## Ca$_7$Ga$_{16}$TeSe$_{16}$S$_{16}$ (space group P2)
r2SCANh results
formation enthalpy: -1.2 eV per atom

## CsSiB$_2$ (space group I4/mmm)
r2SCAN+rVV10 results
formation enthalpy: 0.0 eV per atom

## Ag$_4$VWO$_8$ (space group F$\bar{4}$3m)
r2SCAN meta-GGA results
formation enthalpy: -1.3 eV per atom

## ScZr$_{11}$N$_{16}$ (space group C2/m)
r2SCAN meta-GGA results
formation enthalpy: -1.7 eV per atom

## YAlAs$_2$ (space group I$\bar{4}$2d)
HSE06+D3 results
formation enthalpy: -0.9 eV per atom

## BiSc2SbO8 (space group P2)
r2SCAN+rVV10 results
formation enthalpy: -2.4 eV per atom

## Li$_4$MgO$_3$ (space group C2/c)
HSEsol results
formation enthalpy: -2.1 eV per atom

## rock-salt AgF (space group Fm$\bar{3}$m)
r2SCAN meta-GGA results
formation enthalpy: -1.1 eV per atom
experimental value: formation enthalpy -48.5 kcal/mol (NaCl type, 298 K)

## BaRu$_2$B$_2$ (space group I4/mmm)
r2SCAN meta-GGA results
formation enthalpy: -0.4 eV per atom

## Sc$_2$SiSb (space group Cmcm)
r2SCAN meta-GGA results
formation enthalpy: -0.9 eV per atom

## ScNiSi (space group Pnma)
r2SCAN meta-GGA results
formation enthalpy: -0.9 eV per atom

## KSbS$_2$ (space group R$\bar{3}$)
HSE06 hybrid DFT results
formation enthalpy: -0.8 eV per atom

## Ti3NbC4 (space group Pm-3m)
r2SCAN meta-GGA results
formation enthalpy: -0.9 eV per atom

## PtTiS$_4$ (space group P4$_1$22)
r2SCAN+rVV10 results
formation enthalpy: -0.9 eV per atom

## K$_4$Si$_5$O$_{12}$ (space group I$\bar{4}$)
r2SCAN meta-GGA results
formation enthalpy: -2.7 eV per atom

## Li3SiTe3 (space group P-31m)
r2SCAN+rVV10 results
formation enthalpy: -0.7 eV per atom

## Ag$_{16}$Cd$_7$PdSi$_8$Se$_{24}$S$_8$ (space group Cm)
HSEsol results
formation enthalpy: -0.5 eV per atom

## CaO$_3$ (space group P$\bar{4}$2$_1$m)
r2SCAN+rVV10 results
formation enthalpy: -1.5 eV per atom

## BaLa4Cu4Au (space group Cmcm)
DFT (PBEsol) results
formation enthalpy: -0.2 eV per atom

## K$_2$Ni$_3$C$_{14}$Te$_4$ (space group P6/m)
r2SCAN meta-GGA results
formation enthalpy: -0.2 eV per atom

## inverse spinel NiGa$_2$O$_4$ (space group Imma)
r2SCAN meta-GGA results
formation enthalpy: -1.9 eV per atom

## Mn$_2$InN (space group P4/nmm)
r2SCAN meta-GGA results
formation enthalpy: -0.3 eV per atom

## Hf$_6$Pd$_4$Pt$_4$Al$_3$Sn$_3$ (space group P$\bar{4}$m2)
r2SCAN meta-GGA results
formation enthalpy: -1.0 eV per atom

## NiSnO3 (space group Ibca)
HSE06 hybrid DFT results
formation enthalpy: -1.6 eV per atom